Task: estimate the HSE06-D3(BJ)//r2SCAN+rVV10 with a CCSD(T) cluster correction result for the etch step (*Si)3SiH + Cl2(g) → (*Si)3SiCl + HCl(g) (Cl2 replacing H) on Si(111) whose top-layer Si atoms each carry one H (1.15 nm² cell) (remark: r2SCAN+rVV10 missed its lab check on barriers; a lower path may exist).
Answer: activation barrier (from the adsorbed state) 0.76 eV, transition-state energy (relative to the separated reactants) 0.61 eV, reverse barrier (from the adsorbed products) 3.54 eV and overall barrier (largest rise from any state to a later one, desorption included) 0.76 eV

Task: estimate the r2SCAN+rVV10 result for the reaction O-H* + SiMe2(nBu)(NMe2) → O-SiMe2(nBu)* + HNMe2 (SiMe2(nBu)(NMe2) = butyl(dimethylamino)dimethylsilane) on methylated amorphous SiO₂ as a model for SiOCH, with 2.8 Si–CH₃ nm⁻² and 1.4 OH nm⁻² (1.45 nm² cell) (remark: this method missed its lab check on barriers; one patch of a glass that a learned potential made; the slab may have a lower form).
Answer: activation barrier (from the adsorbed state) 0.58 eV and transition-state energy (relative to the separated reactants) -0.46 eV